DFT results

Q: What does DFT-r2SCAN give for magnesium calcium fluoride (MgCa2F6) (space group P-31m) (ε_[0001] = +3%, uniaxial)?
A: The energy relative to the unstrained structure is 1.992 meV/atom and the uniaxial stress (tension positive) is 1.601 GPa.

Task: estimate the DFT-HSE06 result for CoFe7 intermetallic (space group Fm-3m) (remark: doubtful).
Answer: cell volume per atom 12.6 Å3/atom

Task: estimate the MACE-MPA-0 (machine-learned potential) result for titanium tungsten carbide (Ti2W2C3) (space group C2/m) (remark: without LO-TO splitting).
Answer: highest Γ-point phonon frequency 681 cm^-1

Q: What does DFT-r2SCAN give for CrPt4 intermetallic (space group I4/m) (remark: not the ground state)?
A: The magnetic moment per atom is 0.56 μB per atom.